Te_{As} (next to 3 Sb) in BiSbAs2 (R3m) (substituted fraction x = 1/14) was studied in r²SCAN+D3(BJ), where its cell length a equals 4.048 angstrom, its c-axis lattice parameter equals 23.98 angstrom, its doped-site bond distance d_avg, averaged over the 3 nearest neighbours equals 2.970 angstrom and its atomic volume change ΔΩ/Ω_0 equals 0.983 %.
Within DFT (PBEsol), TiTa4C5 (010) (Immm) (slab thickness = 8.8 Å) is found to have a surface energy σ of 1.83 J/m².
Zn3Zr2 (Fdd2) was studied in PET-OMat-S (machine-learned potential), where its Hill-averaged shear modulus G_H equals 48.95 GPa, its E_Hill equals 126.6 GPa, its VRH Poisson's ratio equals 0.293, its longitudinal wave speed c_L in a polycrystal equals 4.891 km/s, its polycrystalline shear wave velocity equals 2.647 km/s and its Debye temperature Θ_D from the average sound velocity equals 335.6 K.
Within r²SCAN+SOC, neutral v_{Pb} in Pb3La5Sb (P63/mcm) (simulation box of 36 atoms) is found to have a density of electronic states g(E) within roughly 0.4 eV on either side of the Fermi level of 0.823 states/eV per atom.